cyclo[C(C)CHCHCHCH]* on Mo(110) / r2SCAN+rVV10//rev-vdW-DF2 (remark: the same calculation in rev-vdW-DF2 missed its lab check) / ΔE<sub>f</sub> [CH<sub>4</sub>(g)/H<sub>2</sub>(g) reference] 5.60 eV
Ni(111) with adsorbed SiH(CH<sub>3</sub>)<sub>2</sub> / optB88-vdW//rev-vdW-DF2 (remark: the same calculation in rev-vdW-DF2 missed its lab check) / energy of formation from CH<sub>4</sub>(g), SiH<sub>4</sub>(g) and H<sub>2</sub>(g) -1.01 eV
Rh(111) with adsorbed SiHF<sub>2</sub> / RPBE//rev-vdW-DF2 (remark: the same calculation in rev-vdW-DF2 missed its lab check) / energy of formation from HF(g), SiH<sub>4</sub>(g) and H<sub>2</sub>(g) -2.78 eV
Ru(cyclo[CCHCHCHCHCH])(chd) adsorbed on Ru(0001), chd: 1,3-cyclohexadiene / r2SCAN+rVV10//rev-vdW-DF2 (remark: the same calculation in rev-vdW-DF2 missed its lab check) / reaction energy of formation from solid ruthenium, gaseous CH<sub>4</sub> and gaseous H<sub>2</sub> 11.42 eV